{"formula": "Ti₂N₂O", "sg": "Cmc2₁", "xc": "DFT (PBEsol)", "average volume per atom [Å³/atom]": 16.3}